Within DFT-r2SCAN, Ti2TaAlIr4Co8 (Fmm2, No. 42) (remark: doubtful: it includes the strain energy of another functional's geometry) is found to have an enthalpy of mixing ΔH_mix from the Pmm2 end members TiTaIr2Co4 and TiAlIr2Co4 of 8.394 meV atom⁻¹.